Calculated properties

K3Tl2InI6 (space group Cm) was studied in r2SCAN, where its mean atomic volume equals 45 Å³ per atom.

Within LDA, SrTe (strontium monotelluride) (space group P63/mmc) (at 1.5 GPa) is found to have a mean atomic volume of 34 Å³ per atom.